Calculated properties

compound; symmetry; system; theory; remark; result
α-quartz silicon(IV) oxide; P3_221; fluorine-hydrogen pair (F_{i}–H_{i}), charge +1, spin 1/2, about C1 symmetry, nucleus: O with 2 Si at 1.60 to 1.63 Å, 2.45 Å from the atom with the most spin; DD-PBE0 on HSE06 geometries; HSE06, which gave the structure, may spread the hole too far; "¹⁷O A_iso -1.77 MHz; ¹⁷O dipolar hyperfine coupling T (A∥ = a_iso + 2T) -9.13 MHz; CQ(¹⁷O) -5.20 MHz; Voronoi atomic spin population ρ 0.045 electrons"
m-hafnium dioxide; -; aluminum-fluorine pair (Al_{Hf}–F_{i}), charge -1, spin 1/2, about C1 symmetry, nucleus: O with 3 Hf at 2.06 to 2.13 Å, 2.49 Å from the atom with the most spin; PBEsol on HSE06 geometries; this charge is never the stable one; "¹⁷O A_iso -4.63 MHz; ¹⁷O dipolar hyperfine coupling T (A∥ = a_iso + 2T) -8.37 MHz; Voronoi atomic spin population ρ 0.051 electrons"